Calculated properties

Within r²SCAN+rVV10, tetragonal AgCuInGaTe4 [I-4] is found to have a calculated density of 6.00 g/cc, an energy relative to competing phases of 5 meV per atom and an atomization energy per atom of 3.19 eV per atom.

Within r²SCAN+rVV10, triclinic Ag3CdIn4 [P1] is found to have a calculated density of 8.51 g/cc, an energy relative to competing phases of 53 meV per atom, an atomization energy per atom of 2.67 eV per atom and an electronic density of states at the Fermi level N(E_F) of 0.29 per eV per atom.

Within DFT-r2SCAN, tetragonal Sc2Hf4C7 [I4/mmm] is found to have a calculated density of 9.38 g/cc, an energy relative to competing phases of 16 meV per atom, an atomization energy per atom of 7.53 eV per atom and an electronic density of states at the Fermi level N(E_F) of 0.21 per eV per atom.

Within r²SCAN+rVV10, trigonal LiSb3Te2 [P-3m1] is found to have a calculated density of 6.13 g/cc, an energy relative to competing phases of 84 meV per atom and an atomization energy per atom of 2.77 eV per atom.

Within r²SCAN+rVV10, orthorhombic Ba2PdO3 [Immm] is found to have a calculated density of 6.88 g/cc, an energy relative to competing phases of -67 meV per atom and an atomization energy per atom of 5.16 eV per atom.

Within DFT-r2SCAN, monoclinic Sr3CaHgSi [P21/m] is found to have a calculated density of 4.33 g/cc, an energy relative to competing phases of 39 meV per atom, an atomization energy per atom of 2.54 eV per atom and an electronic density of states at the Fermi level N(E_F) of 0.52 per eV per atom.

Within DFT-r2SCAN, thortveitite-type Sc2Ge2O7 is found to have a calculated density of 4.20 g/cc, an energy relative to competing phases of 11 meV per atom and an atomization energy per atom of 6.01 eV per atom.

AlGeSi3Te [R-3m] was studied in r²SCAN+rVV10, where its calculated density equals 3.63 g/cc, its energy relative to competing phases equals 15 meV per atom and its atomization energy per atom equals 4.28 eV per atom.

Within optB86b-vdW, trigonal TlTe2 [P-3m1] is found to have a calculated density of 8.00 g/cc, an energy relative to competing phases of 171 meV per atom and an electronic density of states at the Fermi level N(E_F) of 0.66 per eV per atom.

tetragonal ThCu2Sn2 [P4/nmm] was studied in r²SCAN+rVV10, where its calculated density equals 9.66 g/cc, its energy relative to competing phases equals 6 meV per atom, its atomization energy per atom equals 4.70 eV per atom and its electronic density of states at the Fermi level N(E_F) equals 0.21 per eV per atom.

rhombohedral BiInP2S6 [R3] was studied in DFT-r2SCAN, where its calculated density equals 3.60 g/cc, its energy relative to competing phases equals 100 meV per atom and its atomization energy per atom equals 3.27 eV per atom.

Within r²SCAN+rVV10, monoclinic MgBe3Te4 [C2] is found to have a calculated density of 4.67 g/cc, an energy relative to competing phases of 37 meV per atom and an atomization energy per atom of 3.49 eV per atom.

Within DFT-r2SCAN, hexagonal Li5C18As [P-6m2] is found to have a calculated density of 2.15 g/cc, an atomization energy per atom of 6.27 eV per atom and an electronic density of states at the Fermi level N(E_F) of 0.135 per eV per atom.

Ag4AsSe4I [I-4] was studied in DFT-r2SCAN, where its calculated density equals 6.00 g/cc, its energy relative to competing phases equals 13 meV per atom and its atomization energy per atom equals 2.73 eV per atom.

rhombohedral GeSe [R3m] was studied in DFT-r2SCAN, where its calculated density equals 5.28 g/cc, its energy relative to competing phases equals 68 meV per atom and its atomization energy per atom equals 3.37 eV per atom. In the lab, GeSe (Pnma) shows a density of 5.6 g/cm³ and a cohesive energy of 642 kJ/mol (heats of formation).

trigonal BaCaIn4As2P2 [P-3m1] was studied in r²SCAN+rVV10, where its calculated density equals 5.20 g/cc, its energy relative to competing phases equals 20 meV per atom and its atomization energy per atom equals 3.59 eV per atom.